r2SCAN run on Nb8MnReMo2 (#12) finished: mean distance from Re to its 8 nearest neighbours = 2.760 Å, mean distance from Mn to its 8 nearest neighbours = 2.731 Å